{"compound": "O loss from MoOCl4* to give MoCl4* and O* on the Si-terminated (110) facet of Mo3Si already carrying 17.7 Mo adatoms per nm²", "system": "slab area 1.35 × 10⁻¹⁴ cm² per cell", "method": "optB88-vdW//rev-vdW-DF2", "remark": "the same calculation in rev-vdW-DF2 missed its lab check on clean surfaces' barriers; an adsorbed state may be short-lived; it may split as it lands; the saddle has no imaginary mode on a rigid slab; a reactant or product has no intact minimum", "barrier height from the adsorbed reactant to the transition state [eV]": 0.18}
{"compound": "the reaction CoCp(CO)2* → Co(CO)2* + (Cp)* on Si-terminated CoSi2(111) precovered with 6.1 I per nm²", "system": "1.49 nm² cell", "method": "rev-vdW-DF2", "remark": "this method missed its lab check on clean surfaces' barriers; the layer rearranges into a higher form than its reference, and a lower one may exist; the search may have missed a lower arrangement of the layer; a lower path may have been missed; only an estimate, as no saddle converged; DFT didn't follow the whole path", "barrier height from the adsorbed reactant to the transition state [eV]": 2.02, "energy of the activated complex relative to the reactant in the gas phase [eV]": 1.49}
{"compound": "the reaction IrCp(CO)2* → IrCp(CO)* + CO* on Ir(111)", "method": "rev-vdW-DF2", "remark": "this method missed its lab check; an adsorbate's ring lies on the surface, and has nearly left its metal", "barrier height from the adsorbed reactant to the transition state [eV]": 0.32}
{"compound": "the reaction Ru(EtCp)(dmpd)* → Ru(EtCp)* + dmpd* on Ru(10-15) precovered with 1.2 dmpd per nm²", "system": "1.69 nm² cell, dmpd: 2,4-dimethylpentadienyl", "method": "RPBE//rev-vdW-DF2", "remark": "the reactant is unbound in this method, so this means little", "barrier height from the adsorbed reactant to the transition state [eV]": 0.19}